DFT results

Task: estimate the DFT (r2SCAN) result for KAl3S2O14H6 (space group R-3m).
Answer: field gradient Vzz (K) -1.18 ×10²¹ V/m², field gradient's asymmetry (K) 0.00, quadrupole coupling size (K) 1.72 MHz, highest NQR line (K) 0.861 MHz, field gradient Vzz (Al) 2.66 ×10²¹ V/m² and field gradient's asymmetry (Al) 0.11

Task: estimate the r²SCAN+U+rVV10 result for HfMnBr6 (space group P-31c).
Answer: mean spins with what they induce (Mn) 5 μB